Computed values

r2SCAN+U gives CsKCoO3 in Aem2 a magnetic moment per atom of 0.00 μ_B/atom.
DFT-r2SCAN predicts that Au4K2S3 in #59 has a mean atomic volume of 24.2 A^3/atom.
DFT-PBE predicts that Ir5TiHf2B2 in #127 has a formation enthalpy of -0.82 eV atom⁻¹.
r2SCAN+rVV10 gives PtCu3Te2I3 in #164 a mean atomic volume of 26.3 A^3/atom.